Simulation summary

| compound | case | method | remark | result |
|---|---|---|---|---|
| slab model of the tetragonal ZrO2 (110) surface (P42/nmc, free-standing, 7 cation layers) | indexed on a 3.6 × 3.6 × 5.2 Å cell, bare | r2SCAN+rVV10 | not checked against measurements; it may have no barrier to the lower form; only metastable | out-of-plane distance between metal-ion layers 1 and 2, numbered from each free surface and averaged over the two 2.609 Å; out-of-plane distance between metal-ion layers 2 and 3, numbered from each free surface and averaged over the two 2.573 Å; out-of-plane distance between metal-ion layers 3 and 4, numbered from each free surface and averaged over the two 2.558 Å |
| slab model of the tetragonal HfO2 (100) surface (P42/nmc, free-standing, 8 cation layers) | indexed on a 3.6 × 3.6 × 5.2 Å cell, with 3 × (O replaced by 2 F) on each face per 37 Å² cell | r2SCAN+rVV10 | not checked against measurements; it may have no barrier to the lower form; only metastable | out-of-plane distance between metal-ion layers 1 and 2, numbered from the termination with the higher vacuum level 1.964 Å; out-of-plane distance between metal-ion layers 2 and 3, numbered from the termination with the higher vacuum level 1.736 Å; out-of-plane distance between metal-ion layers 3 and 4, numbered from the termination with the higher vacuum level 1.838 Å; out-of-plane distance between metal-ion layers 4 and 5, numbered from the termination with the higher vacuum level 1.758 Å; out-of-plane distance between metal-ion layers 5 and 6, numbered from the termination with the higher vacuum level 1.775 Å; out-of-plane distance between metal-ion layers 6 and 7, numbered from the termination with the higher vacuum level 1.941 Å |
| (0001)-cut slab of B4 (wurtzite, P63mc) ZnO with 6 cationic layers and vacuum on both sides | bare, faces named by its polarization as cut | r2SCAN+rVV10 | not checked against measurements; the film left that phase as it relaxed, and what it became depends on the search | cation interlayer distance d_1,2, counted from the positive polar face 2.365 Å; cation interlayer distance d_2,3, counted from the positive polar face 2.417 Å; cation interlayer distance d_3,4, counted from the positive polar face 2.399 Å; cation interlayer distance d_4,5, counted from the positive polar face 2.417 Å; cation interlayer distance d_5,6, counted from the positive polar face 2.365 Å |
| substrate-free Hf0.5Zr0.5O2 film with a thickness of 8 cation layers, cut parallel to the (110) plane of the polar Pca21 crystal | polar axis c, Hf and Zr in alternate planes, with 3 H2O taken up on each face per 37 Å² cell | r2SCAN+rVV10 | not checked against measurements | out-of-plane distance between metal-ion layers 1 and 2, numbered from each free surface and averaged over the two 1.616 Å; out-of-plane distance between metal-ion layers 2 and 3, numbered from each free surface and averaged over the two 2.029 Å; out-of-plane distance between metal-ion layers 3 and 4, numbered from each free surface and averaged over the two 1.603 Å; out-of-plane distance between metal-ion layers 4 and 5, numbered from each free surface and averaged over the two 2.041 Å |
| free-standing rutile (P42/mnm) TiO2(101) slab with 6 cation layers | 2×1 cell, with 7 H2O taken up on each face per 50 Å² cell | r2SCAN+rVV10 | not checked against measurements; some molecules are loosely bound and turn easily; sensitive to the arrangement of H | out-of-plane distance between metal-ion layers 1 and 2, numbered from the termination with the higher vacuum level 2.457 Å; out-of-plane distance between metal-ion layers 2 and 3, numbered from the termination with the higher vacuum level 2.502 Å; out-of-plane distance between metal-ion layers 3 and 4, numbered from the termination with the higher vacuum level 2.467 Å; out-of-plane distance between metal-ion layers 4 and 5, numbered from the termination with the higher vacuum level 2.499 Å; out-of-plane distance between metal-ion layers 5 and 6, numbered from the termination with the higher vacuum level 2.458 Å |
| a free-standing (01-12) film of 8 cation layers cut from α (corundum, R-3c) Al2O3 | indexed on a 4.8 × 4.8 × 13.0 Å cell, with 1 H2O taken up on each face per 24 Å² cell | r2SCAN+rVV10 | not checked against measurements | out-of-plane distance between metal-ion layers 1 and 2, numbered from each free surface and averaged over the two 1.423 Å; out-of-plane distance between metal-ion layers 2 and 3, numbered from each free surface and averaged over the two 2.074 Å; out-of-plane distance between metal-ion layers 3 and 4, numbered from each free surface and averaged over the two 1.412 Å; out-of-plane distance between metal-ion layers 4 and 5, numbered from each free surface and averaged over the two 2.058 Å |
| (110)-cut slab of B1-GaN (Fm-3m) with 10 cationic layers and vacuum on both sides | bare | r2SCAN+rVV10 | not checked against measurements; it may have no barrier to the lower form; only metastable | out-of-plane distance between metal-ion layers 1 and 2, numbered from each free surface and averaged over the two 1.294 Å; out-of-plane distance between metal-ion layers 2 and 3, numbered from each free surface and averaged over the two 1.640 Å; out-of-plane distance between metal-ion layers 3 and 4, numbered from each free surface and averaged over the two 1.423 Å; out-of-plane distance between metal-ion layers 4 and 5, numbered from each free surface and averaged over the two 1.535 Å; out-of-plane distance between metal-ion layers 5 and 6, numbered from each free surface and averaged over the two 1.455 Å |
| free-standing fluorite-type CeO2 (Fm-3m) nanosheet with (110) faces and 8 cation layers | in-plane lattice relaxed, with areas as cut, bare | r2SCAN+rVV10 | not checked against measurements | out-of-plane distance between metal-ion layers 1 and 2, numbered from each free surface and averaged over the two 1.689 Å; out-of-plane distance between metal-ion layers 2 and 3, numbered from each free surface and averaged over the two 2.067 Å; out-of-plane distance between metal-ion layers 3 and 4, numbered from each free surface and averaged over the two 1.885 Å; out-of-plane distance between metal-ion layers 4 and 5, numbered from each free surface and averaged over the two 1.984 Å |